First-principles data

Compound	System	Method	Remark	Result
cleavage of the Ti-N bond by aqueous F⁻ in the TiF3-NHTi(OH)3 cluster model of an oxidized Ti nitride surface	3 additional explicit water molecules, 1 M etchant, pathway in which the metal first binds the incoming group	ωB97M-V/SMD//B3LYP-D4	this method missed its lab check; the change with temperature is unreliable; the metal has fewer neighbors than in many solids, so may react far more easily than its film; the metal may hold too few waters; ωB97M-V's barriers on metals are below measured ones; forms with a further bridge, which can be much lower, were left out	ΔG‡ at 80 °C (maximum rise in G from the reactants or any prior minimum) 35.3 kJ mol⁻¹; base-10 logarithm of the per-bond Eyring rate in s⁻¹ at 80 °C and an etchant concentration of 1 mol L⁻¹ 7.7
oxidation of the Si-Si bond in the SiH(OSiH3)(SiH3)-SiH3 cluster (a model for the native oxide of silicon) by H2O2 in the presence of HF in aqueous medium	3 additional explicit water molecules, 1 M preassociated etchant, stepwise oxidation	ωB97M-V/SMD//B3LYP-D4	this method missed its lab check; the change with temperature is unreliable	ΔG‡ at 80 °C (maximum rise in G from the reactants or any prior minimum) 117.8 kJ mol⁻¹; base-10 logarithm of the per-bond Eyring rate in s⁻¹ at 80 °C and a pre-associated etchant concentration of 1 mol L⁻¹ -4.6
aqueous cleavage of the Si-N bond of Si(SiH3)3-NHSiH3 (a cluster model of silicon-rich nitride) by water	neat H₂O, associative path, 3 added explicit H₂O	ωB97M-V/SMD//B3LYP-D4	this method missed its lab check; the change with temperature is unreliable; ωB97M-V's Si-N barriers are far below those from measured etch rates	ΔG‡ at 80 °C (maximum rise in G from the reactants or any prior minimum) 112.3 kJ mol⁻¹; base-10 logarithm of the per-bond Eyring rate (s⁻¹) in neat water at 80 °C -3.7; ΔG‡ at 160 °C (maximum rise in G from the reactants or any prior minimum) 127.2 kJ mol⁻¹; base-10 logarithm of the per-bond Eyring rate (s⁻¹) in neat water at 160 °C -2.4
HF-mediated Si–N bond cleavage in the Si(NH2)3-NH2 cluster model of SiN_x in water	no added explicit waters, c(etchant) = 1 mol dm⁻³, via an associative pathway	ωB97M-V/SMD//B3LYP-D4	this method missed its lab check; the change with temperature is unreliable; ωB97M-V's Si-N barriers are far below those from measured etch rates	ΔG‡ at 80 °C (maximum rise in G from the reactants or any prior minimum) 32.5 kJ mol⁻¹; base-10 logarithm of the per-bond Eyring rate in s⁻¹ at 80 °C and an etchant concentration of 1 mol L⁻¹ 8.1
the aqueous cleavage of the Si-O bond of Si(OSiH3)(OH)2-OSiH3 (a cluster model of SiO2) by H3PO4	no further explicit waters, etchant at 1 mol/L, associative path	ωB97M-V/SMD//B3LYP-D4	this method missed its lab check; the change with temperature is unreliable	ΔG‡ at 80 °C (maximum rise in G from the reactants or any prior minimum) 90.0 kJ mol⁻¹; base-10 logarithm of the per-bond Eyring rate in s⁻¹ at 80 °C and an etchant concentration of 1 mol L⁻¹ -0.4; ΔG‡ at 160 °C (maximum rise in G from the reactants or any prior minimum) 106.6 kJ mol⁻¹; base-10 logarithm of the per-bond Eyring rate in s⁻¹ at 160 °C and an etchant concentration of 1 mol L⁻¹ 0.1
the aqueous oxidation of the Ge-H bond of GeH3-H by peracetic acid with HF	3 further explicit waters, etchant at 1 mol/L, its parts already together, one-step oxidation	ωB97M-V/SMD//B3LYP-D4	this method missed its lab check; the change with temperature is unreliable; B3LYP-D4 and ωB97M-V disagree, so the saddle may be misplaced; probably too high, as this functional overestimates saddles with a long O-O bond; ωB97M-V's barriers for Ge and SiGe are far above those from measured etch rates	ΔG‡ at 80 °C (maximum rise in G from the reactants or any prior minimum) 143.9 kJ mol⁻¹; base-10 logarithm of the per-bond Eyring rate in s⁻¹ at 80 °C and a pre-associated etchant concentration of 1 mol L⁻¹ -8.4
aqueous oxidation of the Si-H bond of Si(GeH3)3-H (a SiGe cluster model) by H2O2 with HCl	1 mol dm⁻³ preassociated etchant, 3 further water molecules treated explicitly, oxidation in one elementary step	ωB97M-V/SMD//B3LYP-D4	this method missed its lab check; the change with temperature is unreliable; probably too high, as this functional overestimates saddles with a long O-O bond	ΔG‡ at 80 °C (maximum rise in G from the reactants or any prior minimum) 148.1 kJ mol⁻¹; base-10 logarithm of the per-bond Eyring rate in s⁻¹ at 80 °C and a pre-associated etchant concentration of 1 mol L⁻¹ -9.0
cleavage of the Hf-N bond by aqueous F⁻ in the HfF3-NH2 cluster model of an oxidized Hf nitride surface	3 additional explicit water molecules, 1 M etchant, pathway in which the metal first binds the incoming group	ωB97M-V/SMD//B3LYP-D4	this method missed its lab check; the change with temperature is unreliable; the metal has fewer neighbors than in many solids, so may react far more easily than its film; the metal may hold too few waters; ωB97M-V's barriers on metals are below measured ones	ΔG‡ at 80 °C (maximum rise in G from the reactants or any prior minimum) 49.5 kJ mol⁻¹; base-10 logarithm of the per-bond Eyring rate in s⁻¹ at 80 °C and an etchant concentration of 1 mol L⁻¹ 5.5